Task: estimate the SevenNet-0 (machine-learned potential) result for SnMoS4 (Imma, no. 74).
Answer: shear modulus (Hill average) 12.61 GPa, Young's modulus (Hill average) 32.93 GPa, Poisson's ratio (Hill average) 0.306, longitudinal speed of sound in a polycrystal 3.280 km/s, transverse speed of sound in a polycrystal 1.734 km/s and elastic Debye temperature 204.0 K

Q: What does PBE+U give for KAgTa2O6 (R32, no. 155)?
A: The calculated smallest direct gap is 2.168 eV.

Q: What does PBE give for BaCaNb2O6 (P4/mmm, no. 123) (at the lattice parameters of BaSrNb2O6)?
A: The mean distance to the nearest neighbour is 2.211 Å and the mean distance from the Ca site to its 12 nearest neighbours is 2.872 Å.

Q: What does PET-OMat-S (machine-learned potential) give for Si3C5 (P-43m, no. 215)?
A: The formation energy is 0.15 eV/atom.